{"formula": "cubic (B1) AlN with 6.25% Mg on the cation sublattice and 2.08% compensating vacancies on the N sublattice", "case": "relaxed lattice parameters and positions (zero stress), one Al45Mg3N47 SQS, no configurational averaging", "xc": "LDA", "remark": "the same calculation in r2SCAN+rVV10 missed its lab check", "energy relative to the wurtzite phase [meV per formula unit]": 129.6}
{"formula": "zinc blende Al0.67Sc0.33N with C on 2.08% of the anion sites and O on 2.08% of the anion sites", "case": "relaxed lattice parameters and positions (zero stress), one Al32Sc16CN46O SQS, no configurational averaging", "xc": "PBEsol", "remark": "not checked against measurements", "energy relative to the wurtzite phase [meV per formula unit]": 105.9}
{"formula": "NaCl-type GaN with 16.7% Zn and 16.7% Sn substitution on the cation sublattice", "case": "relaxed lattice parameters and positions (zero stress), one Ga32Zn8Sn8N48 SQS, no configurational averaging", "xc": "r²SCAN+rVV10", "remark": "this method missed its lab check", "energy relative to the wurtzite phase [meV per formula unit]": 688.1}
{"formula": "NaCl-type AlN with 12.5% Be and 12.5% Ti substitution on the cation sublattice", "case": "relaxed lattice parameters and positions (zero stress), one Al36Be6Ti6N48 SQS, no configurational averaging", "xc": "HSE06 on r²SCAN+rVV10 geometries", "remark": "the same calculation in r2SCAN+rVV10 missed its lab check", "energy relative to the wurtzite phase [meV per formula unit]": 223.9}
{"formula": "(Li, Si) co-doped layered hexagonal GaN with 2.08% Li and 4.17% Si on the cation sites, layers held flat", "case": "relaxed lattice parameters and positions (zero stress), one Ga45Si2LiN48 SQS, no configurational averaging", "xc": "HSE06 on r²SCAN+rVV10 geometries", "remark": "not checked against measurements", "energy relative to the wurtzite phase [meV per formula unit]": 471.7}
{"formula": "zinc-doped zinc blende BeO, 16.7 at.% on the cation sublattice", "case": "relaxed lattice parameters and positions (zero stress), one Be40Zn8O48 SQS, no configurational averaging", "xc": "r²SCAN+rVV10", "remark": "not checked against measurements", "energy relative to the wurtzite phase [meV per formula unit]": 7.8}
{"formula": "layered hexagonal (held flat) AlN with Mg on 12.5% of the cation sites and Zr on 12.5% of the cation sites, with the dopants filling adjacent basal planes in turn", "case": "unstrained Al36Mg6Zr6N48 supercell", "xc": "r2SCAN", "remark": "not checked against measurements", "energy relative to the wurtzite phase [meV per formula unit]": 179.0}
{"formula": "NaCl-type GaN with 8.33% Be and 8.33% Ge substitution on the cation sublattice", "case": "relaxed lattice parameters and positions (zero stress), one Ga40Be4Ge4N48 SQS, no configurational averaging", "xc": "LDA", "remark": "the same calculation in r2SCAN+rVV10 missed its lab check", "energy relative to the wurtzite phase [meV per formula unit]": 850.2}
{"formula": "zinc blende ZnO:S with S on 2.08% of anion sites", "case": "unstrained Zn48O47S supercell", "xc": "LDA", "remark": "not checked against measurements", "energy relative to the wurtzite phase [meV per formula unit]": 12.0}
{"formula": "(Be, Si) co-doped layered hexagonal GaN with 12.5% Be and 12.5% Si on the cation sites, layers held flat", "case": "relaxed lattice parameters and positions (zero stress), one Ga36Be6Si6N48 SQS, no configurational averaging", "xc": "r²SCAN+rVV10", "remark": "not checked against measurements", "energy relative to the wurtzite phase [meV per formula unit]": 469.0}
{"formula": "(B, Gd) co-doped layered hexagonal AlN with 8.33% B and 8.33% Gd on the cation sites, layers held flat", "case": "relaxed lattice parameters and positions (zero stress), one Al40B4Gd4N48 SQS, no configurational averaging", "xc": "PBEsol", "remark": "not checked against measurements", "energy relative to the wurtzite phase [meV per formula unit]": 246.6}